First-principles data

According to DFT (r2SCAN), an O atom (bonded to 1 Ga and 3 Zn; to 1 Ga and 2 Zn without the defect; 3.78 Å from the defect) at an O vacancy (charge 0; the missing O was bonded to 4 Zn; nearest metals Zn at 1.7 Å, Zn at 1.8 Å, Zn at 2.0 Å, Zn at 3.1 Å and Zn at 3.3 Å) in amorphous Ga-Zn oxide (Ga:Zn = 1:2) (remark: not checked against measurements; a learned potential made the glass; with the core hole its sign may differ) has an initial-state O 1s binding-energy shift (relative to its element's mean in the defect-free film) of 0.20 eV and an initial-state O 1s binding-energy shift (relative to the same atom without the defect) of 0.42 eV. According to DFT (r2SCAN), an O atom (bonded to 3 Ga; 2.52 Å from the defect) at interstitial H (charge -1; as a hydroxyl; nearest metals Ga at 2.4 Å, Ga at 2.5 Å, Ga at 2.7 Å, Ga at 2.8 Å and In at 3.2 Å) in amorphous indium-gallium oxide (1:2 In:Ga) (remark: not checked against measurements; a learned potential made the glass; it may ionize in a larger cell; metals trap two of the electrons, and in HSE06 such forms are almost never as stable as charge +1; without the cell's charged background, about 0.2 eV higher per unit of positive charge; with the core hole its sign may differ) has an initial-state O 1s binding-energy shift (relative to its element's mean in the defect-free film) of -0.51 eV and an initial-state O 1s binding-energy shift (relative to the same atom without the defect) of 0.07 eV. At the DFT (r2SCAN) level, an O atom (bonded to 3 Ga; 3.34 Å from the defect) at interstitial H (charge -1; as a hydroxyl; nearest metals Ga at 2.5 Å, Ga at 2.6 Å, Ga at 3.1 Å, Ga at 3.1 Å and Ga at 3.2 Å) in amorphous form of Ga2O3 (remark: not checked against measurements; a learned potential made the glass; metals trap two of the electrons; includes a lasting rearrangement of the glass; without the cell's charged background, about 0.2 eV higher per unit of positive charge; with the core hole its sign may differ) shows an initial-state O 1s binding-energy shift (relative to its element's mean in the defect-free film) of -0.15 eV and an initial-state O 1s binding-energy shift (relative to the same atom without the defect) of -0.07 eV. According to DFT (r2SCAN), an O atom (bonded to 3 In and 1 Ga; 3.08 Å from the defect) at an O vacancy holding two H (charge +2; as one H on metal and a hydroxyl; the missing O was bonded to 1 In and 2 Ga; nearest metals Ga at 1.9 Å, In at 2.1 Å, Ga at 2.5 Å, In at 3.1 Å and Ga at 3.5 Å) in amorphous In-Ga-Zn oxide (In:Ga:Zn = 2:3:1) (remark: not checked against measurements; a learned potential made the glass; without the cell's charged background, about 0.2 eV higher per unit of positive charge; with the core hole its sign may differ) has an initial-state O 1s binding-energy shift (relative to its element's mean in the defect-free film) of 1.14 eV and an initial-state O 1s binding-energy shift (relative to the same atom without the defect) of 0.42 eV.